LAK on r2SCAN geometries run on amorphous In-Ga-Zn oxide (In:Ga:Zn = 2:3:1), Ga atom (bonded to 4 O; 3.50 Å from the defect) at interstitial H (charge -1; as a hydroxyl; nearest metals In at 2.3 Å, Ga at 2.5 Å, Ga at 2.6 Å, Ga at 2.7 Å and Zn at 3.0 Å) (remark: such values missed their lab check; a learned potential made the glass; metals trap two of the electrons, and in HSE06 such forms are almost never as stable as charge +1; includes a lasting rearrangement of the glass; the sign means little, as η is near 1) finished: quadrupole coupling C_Q of ⁷¹Ga = -19.6 MHz
DLPNO-CCSD(T)/CBS//B3LYP-D4 plus ωB97M-V/SMD solvation run on solution-phase reaction H₃PO₄ + Hf(OH)₃(NHHfF₃) → P(O)(OH)₂(OHfF₃) + Hf(OH)₃(NH₂) (solvent: water), solutes in molecular (undissociated) form, 1 M in pure water, implicit solvation only (remark: checked against only a few measurements) finished: Gibbs energy of reaction at 25 °C = -66.2 kJ/mol
r²SCAN run on fluorite CaF₂, complex formed by an Y-on-Ca substitution and a vacant F site, lowest-energy structure taken separately for each charge (remark: the supercell may bias an open shell's anisotropy; not checked against measurements) finished: slope of the formation energy with tensile biaxial strain in the (001) plane (charge -1, Fermi level at the valence band top, minimum over orientations) = -74 meV/%, slope of the formation energy with tensile biaxial strain in the (001) plane (charge -1, Fermi level at the valence band top, maximum over orientations) = -67 meV/%, slope of the formation energy with tensile strain under uniaxial stress along [110] (charge -1, Fermi level at the valence band top, minimum over orientations) = -20 meV/%, slope of the formation energy with tensile strain under uniaxial stress along [110] (charge -1, Fermi level at the valence band top, maximum over orientations) = -16 meV/%
PBEsol on HSE06 geometries run on A-type La₂O₃, complex formed by a Hf-on-La substitution and a vacant La site, charge -1, spin 1/2, about C1 symmetry, nucleus: La with 7 O at 2.32 to 2.89 Å, 2.65 Å from the atom with the most spin (remark: this charge is never the stable one; not fully relaxed) finished: net spin on the atom (in its Voronoi cell) = -0.002 electrons
rev-vdW-DF2 run on Hf(HCl)(NH)Cl adsorbed on Hf/N-terminated HfN(100) finished: shortest bond from adsorbate Hf to surface N = 2.09 Å, shortest bond from adsorbate Hf to surface Hf = 3.05 Å, shortest bond from adsorbate Cl to surface Hf = 2.70 Å, shortest bond from adsorbate N to surface Hf = 2.12 Å, longest Hf-Cl bond length within the adsorbate = 2.84 Å, Cl-H bond length within the adsorbate = 1.30 Å
r2SCAN on HSE06 geometries run on wurtzite GaN (space group P63mc), As on N's site next to Ca on Ga's site, charge 0, spin 1/2, about C3v symmetry, nucleus: N with 3 Ga at 1.88 to 1.91 Å and 1 Ca at 2.19 Å, 3.52 Å from the atom with the most spin, mean of 3 alike finished: quadrupole coupling eQVzz/h of ¹⁴N = -2.94 MHz, net spin on the atom (in its Voronoi cell) = 0.025 electrons
r2SCAN with HSE06 band edges run on indium aluminum phosphide InAl₃P₄ (space group P-43m), Na-on-Al substitution, ordered phase of the alloy (remark: the host's gap may be too narrow) finished: transition level above valence band (+1/0) = 0.26 eV, transition level below conduction band (+1/0) = 2.14 eV
r2SCAN molecular dynamics run on bare TiN(100) slab, one impact of a neutral 50 eV Ar atom, incident at 55° from the normal, on a line that passes 1.89 Å from N at the top and 1.72 Å from Ti 0.2 Å below the top, slab at 0 K, depths below the host's highest atom, negative above it (remark: one trajectory, not a mean) finished: distance from the projectile to its nearest atom (at 0.8 fs) = 4.12 Å, distance from the projectile to its nearest atom (at 5 fs) = 3.85 Å, distance from the projectile to its nearest atom (at 9.2 fs) = 3.49 Å, distance from the projectile to its nearest atom (at 13.4 fs) = 3.05 Å, distance from the projectile to its nearest atom (at 17.6 fs) = 2.57 Å, distance from the projectile to its nearest atom (at 21.8 fs) = 2.22 Å